TASK run on CsAg3Se2 (100) (C2/m, no. 12), 22.8 Å film finished: CBM depth below vacuum = 2.64 eV
SevenNet-l3i5 (machine-learned potential) run on IrNiCu4 (P4/mmm, no. 123) finished: volume = 12.2 Å³/atom
DSH run on BaSr2Mn2Si4O14 (C2, no. 5), neutral manganese vacancy (4-fold site), 46-atom cell finished: computed width of the largest electronic gap close to E_F = 3.302 eV, computed gap between the highest occupied and lowest unoccupied levels = 3.302 eV, net spin magnetization integrated over the cell = 9 μB, maximum site-projected spin moment = 3.579 μB
LDA run on alpha-copper gallium oxide, chromium at the copper position, 25% Cr finished: net spin magnetization integrated over the cell = 4.968 μB, maximum site-projected spin moment = 3.552 μB
r2SCAN run on Y5AgCu2 (I4/mcm, no. 140) finished: N(E) within ~0.4 eV of E_F = 1.106 states/eV per atom
HSE06 run on Y2PtGa8 (P4/mmm, no. 123) finished: N(E) within ~0.4 eV of E_F = 0.285 states/eV per atom
PBEsol run on EuRu2As2 (101) (I4/mmm, no. 139), 7.7 Å film finished: magnetic moment per atom = 1.37 μ_B/atom
PBEsol+SOC run on MgCe2Ni2 (100) (P4/mbm, no. 127), 3.7 Å film finished: surface energy per unit area = 1.35 J/m2
r2SCAN run on CrIrCo2 (001) (Cmcm, no. 63), 4.0 Å film (remark: doubtful) finished: N(E) within ~0.2 eV of E_F = 0.901 states/eV per atom, spin polarization near the Fermi level = -68.00 %, maximum site-projected spin moment = 3.056 μB
r2SCAN+D3(BJ) run on InAl5Se5S (Cm, no. 8) finished: enthalpy of formation = -0.82 eV per atom
r2SCAN+D3(BJ) run on Sc4ZrCu5 (P4/mmm, no. 123), neutral zirconium vacancy, 40-atom cell finished: N(E) within ~0.4 eV of E_F = 0.788 states/eV per atom
r2SCAN+SOC run on Hf5AgSn3 (P63/mcm), Y substituting for Hf (7-fold site), 1 in 20 finished: N(E) within ~0.4 eV of E_F = 0.648 states/eV per atom